Crystal	Space group	Theory	Result
Y7Zr8NbN16	P-1	r²SCAN	bulk modulus 220 GPa
Al2SnO5	Cmcm	HSE	calculated least direct gap 5.31 eV; calculated band gap with spin-orbit coupling 5.19 eV; density 4.81 g/cm³; energy above competing phases 86 meV/atom
Cu16Cd7CoSn8Te16S16	Fmm2	r2SCAN+rVV10	density 5.62 g/cm³; energy above competing phases 63 meV/atom; cohesive energy 3.41 eV/atom; states at Fermi level 0.00 per eV per atom
Na3Sr9Rh2	P-3m1	r²SCAN	volume 45.4 Å³/atom